DFT results

| Crystal | Space group | Theory | Result |
|---|---|---|---|
| TiNbCAs | P63mc | r2SCAN | formation energy -0.92 eV atom⁻¹ |
| Hf6RhSb2 | P-62m | r2SCAN | (ρλ)_max (worst transport axis) 58.2 ×10⁻¹⁶ Ω m² |
| tetragonal TaSiAs | P4/nmm | r2SCAN | average Bader volume of Ta 13.7 Å³; average Bader volume of Si 15.1 Å³; average Bader volume of As 19.4 Å³ |
| Mn3RuN | Pmmm | r2SCAN | shear modulus 101 GPa; E-modulus 245 GPa; lateral contraction ratio ν 0.22; density 7.85 g cm⁻³; bulk modulus 145 GPa; universal elastic anisotropy index 0.18 |
| monoclinic MnNi5 | Cm | r2SCAN | cell volume per atom 11.1 Å³ per atom |
| triclinic C10H16N4O2 | P-1 | r2SCAN+rVV10 | formation energy relative to the convex hull 167 meV atom⁻¹; energy of cohesion 4.57 eV atom⁻¹; density 1.46 g cm⁻³ |
| tetragonal Ti2CuBi3 | P-4m2 | r2SCAN | theoretical band gap 0.00 eV |
| monoclinic K3Na3FeCl8 | C2/m | r2SCAN+U+rVV10 | formation energy -1.96 eV atom⁻¹ |